{"compound": "Bi₂FeGaO₆", "space_group": "R3", "method": "DFT-PBE", "largest single-site spin moment (m_max) [Bohr magnetons]": 3.932}